Calculated properties

At the r2SCAN level, BaNi2Al3 (Cmcm) shows a bulk modulus of 90 GPa. According to r2SCAN, rhombohedral MgNa₂P₂O₇ (R32) has a convex hull distance ΔE_hull of 85 meV atom⁻¹, a cohesive energy of the solid of 5.06 eV/atom and a D_calc of 2.53 g cm⁻³. According to r2SCAN, tetragonal Al₂MnV₃ (P4mm) has a V 3d orbital occupancy per atom of 4.0, an occupied V 3d band centre relative to E_F of -1.48 eV, a Mn 3d orbital occupancy per atom of 5.7, an occupied Mn 3d band centre relative to E_F of -2.65 eV, an Al 3p orbital occupancy per atom of 2.5 and an occupied Al 3p band centre relative to E_F of -3.01 eV. According to r2SCAN, Y3ScPd2 (Immm) has an EFG V_zz (Sc) of 3.16 ×10²¹ V/m², an asymmetry parameter of the electric field gradient at Sc of 0.06, a Sc NQCC (absolute value) of 16.8 MHz, a frequency of the uppermost Sc NQR line of 3.60 MHz, an EFG V_zz (Pd) of -13.2 ×10²¹ V/m² and an asymmetry parameter of the electric field gradient at Pd of 0.85. According to r2SCAN, orthorhombic In₂Ba₃Ge₂ (Immm) has an imaginary part of the dielectric constant due to interband transitions at 3 eV of 12 and an imaginary part of the dielectric constant due to interband transitions at 5 eV of 5.1. At the r2SCAN+rVV10 shifted to the HSE06 gap level, monoclinic C₁₄H₁₂CoN₄O₅ (C2/m) shows a static refractive index n(0) of 1.83, an electronic part of the relative permittivity (ε_el) of 3.35, an index of refraction at 589 nm of 1.97, a birefringence in the long-wavelength limit of 0.559, a birefringence Δn at 589 nm of 0.755 and a direct optical absorption onset E_onset at 1 μm⁻¹ of 2.27 eV. According to r2SCAN, Ba3MgNp2O9 (P-3m1) has a DOS effective mass m_d* of the conduction band of 6.7 m_0, a N_c at 300 K of 4.4e+20 per cm³, a spacing of the two lowest conduction bands in the spin channel of the CBM of 0.03 eV, an effective hole mass of 4.3 m_0, a density of states effective mass of holes of 4.4 m_0 and a valence-band effective DOS at 300 K of 2.3e+20 per cm³. At the r2SCAN level, tetragonal YLa₄Ca (P4/mmm) shows a La–La nearest-neighbor distance of 3.67 Å, a closest La–Y contact distance of 3.73 Å and a Ca–Ca nearest-neighbor distance of 3.77 Å. At the r2SCAN+U level, triclinic VCaO₃ (P-1) shows a VBM offset between the two spin channels of 1.75 eV and a CBM offset between the two spin channels of 0.75 eV. According to r2SCAN, tetragonal GaAu₇Ca₂ (P-4m2) has an EFG V_zz (Ca) of 2.69 ×10²¹ V/m², an asymmetry parameter of the electric field gradient at Ca of 0.20, a Ca NQCC (absolute value) of 2.65 MHz, a frequency of the uppermost Ca NQR line of 0.566 MHz, an EFG V_zz (Ga) of -1.63 ×10²¹ V/m² and an asymmetry parameter of the electric field gradient at Ga of 0.00. According to r2SCAN+SOC, Na2BeGe2O6 (Fdd2) has a SOC-induced valence-band spin splitting of 0.00 meV and an energy separation of the spin-split conduction bands of 0.00 meV. At the r2SCAN+U level, tetragonal FeBa₂O₃F (P4/nmm) shows a volume per atom of 15.9 Å3/atom. At the r2SCAN+rVV10 level, monoclinic HgAg₃Cl₆ (P2₁/c) shows a volume per atom of 22.8 Å3/atom. At the r2SCAN shifted to the HSE06 gap level, Cs3RbHg2Sn2 (Pm) shows a calculated E_onset − E_g of 0.03 eV, a direct optical absorption onset E_onset at 10 μm⁻¹ of 1.44 eV, an optical absorption coefficient for vertical transitions at a wavelength of 589 nm of 48 per μm and an ideal solar cell efficiency for a 0.5 μm thick absorber with direct absorption only of 22.5 %. According to r2SCAN, orthorhombic Zn₂Cu₃Sr (Cmcm) has a Cu–Cu nearest-neighbor distance of 2.50 Å, a closest Cu–Zn contact distance of 2.50 Å and a closest Sr–Cu contact distance of 3.12 Å. At the r2SCAN level, GdPdIn (P-62m) shows a mean Bader basin volume V_Bader of Gd of 18.4 Å^3, a mean Bader basin volume V_Bader of Pd of 24.7 Å^3 and a mean Bader basin volume V_Bader of In of 23.5 Å^3. According to r2SCAN+rVV10, rhombohedral CaSeO₃·6H₂O (R3) has a conduction-band effective mass parallel to the ab plane of 5.7 m_0 and an electron effective mass m_e* along the c direction of 1.9 m_0. According to r2SCAN, Fe6Ga2C (P4/mmm) has a mean interband ε″ (800–2500 nm) of 37. According to r2SCAN+rVV10, Rb4U3Se10 (I4/mmm) has a DOS(E_F) of 0.36 per eV per atom. At the r2SCAN+SOC level, cubic ZnLi₂Ge (F-43m) shows a SO split-off energy of 0.19 eV, a SOC-induced valence-band spin splitting of 0.00 meV and an energy separation of the spin-split conduction bands of 0.00 meV. At the r2SCAN+rVV10 level, monoclinic LaPb₆O₇Cl (C2/m) shows an elastic stiffness C11 of 43.3 GPa, an elastic stiffness C12 of 27.1 GPa, an elastic stiffness C13 of 18.1 GPa, an elastic stiffness C22 of 93.4 GPa, an elastic stiffness C23 of 19.1 GPa and an elastic stiffness C33 of 33.3 GPa. According to r2SCAN+rVV10, CuPt-ordered InGaAs2 (R3m) has a bulk modulus of 65 GPa. At the r2SCAN level, cubic InZnYCa (F-43m) shows an unscreened Drude plasma energy of 4.00 eV, a first (lowest) plasmon energy of 11.95 eV, an opaque-surface solar absorptance α_sol of 41 %, a T_vis of a 10 nm film of 20 % and a mean interband ε″ (800–2500 nm) of 33. According to r2SCAN, tetragonal Cd₂PdRhLi₄ (P-4m2) has a ρλ along the worst axis of 14.8 ×10⁻¹⁶ Ω m².